DFT results

compound; case; method; remark; core-level C 1s binding energy (from the Fermi level, calibrated to one measured line) [eV]
bare (110)-oriented tungsten surface; C atom (bonded to H, O and C, and to 2 W of the surface) of intact adsorbed MeCHO, coverage 0.88 × 10¹⁴ cm⁻²; PBEsol ΔSCF on r²SCAN+rVV10 geometries; its lab check passed, but had no case like this; 285.85